formula & symmetry & case & functional & remark & result \\
\hline
Al2 C1 N1 Ta4 & No. 164 & neutral nitrogen vacancy, 32-atom host supercell & DFT-PBEsol & - & density of states within about 0.4 eV of the Fermi level 0.366 states/eV per atom \\
Fe1 Ga3 Mg2(10$\bar{1}$0) & No. 194 & film 13.5 angstroms in thickness & DFT-PBEsol & doubtful & spin polarisation near the Fermi level -26.86 % \\
Al1 Ga1 Mn4 & No. 65 & - & SevenNet-l3i5 (machine-learned potential) & doubtful: it relaxed to a cell whose proportions differ from the given one's by over 8% & formation energy -0.17 eV/atom \\
Ga2 N1 Ta3 & No. 213 & - & HSE03 & - & theoretical band gap 0.00 eV \\
As1 Ba1 O5 Sc1 & No. 15 & neutral barium vacancy, 32-atom host supercell & HSEsol & - & theoretical widest gap near the Fermi level 3.061 eV; theoretical gap between filled and empty levels 2.314 eV; net spin moment of the cell 2 μB; largest spin moment on one atom 0.813 μB \\
ZrNb2N3 & P-6m2 & C substituting for N (site 1 of 3), 1 in 24 & DFT-r2SCAN & - & lattice constant a 3.034 Å; lattice constant c 16.70 Å; mean distance from the doped site to its 6 nearest neighbours 2.227 Å; change in volume per atom 0.224 % \\
N4 Ti3 V2 & No. 12 & - & DFT-r2SCAN & - & density of states within about 0.2 eV of the Fermi level 0.275 states/eV per atom \\
Mn2CoZn & F-43m & - & DFT-HSE06 & - & density of states within about 0.2 eV of the Fermi level 0.732 states/eV per atom; spin polarisation near the Fermi level -65.96 %; largest spin moment on one atom 3.767 μB \\
Co1 Ir3 Ru1 & - & (001)-oriented film, about 10 Å thick, orientation given in the ordered crystal's axes, with rhodium in place of the outermost iridium & DFT-r2SCAN & doubtful & work function 4.97 eV \\
Cs2CdSnCl6 & Fm-3m & S substituting for Cl, 1 in 18 & PET-OMat-S (machine-learned potential) & - & substitution energy 2.39 eV \\
Ag2 Au8 Sc1 & - & (100)-oriented film, about 14 Å thick, orientation given in the ordered crystal's axes, with copper in place of the outermost silver & vdW-DF-cx & doubtful & density of states within about 0.2 eV of the Fermi level 0.282 states/eV per atom \\
F1 Se1 Y1(11$\bar{2}$0) & No. 194 & film 3.9 angstroms in thickness & rev-vdW-DF2 & - & electron affinity 5.25 eV \\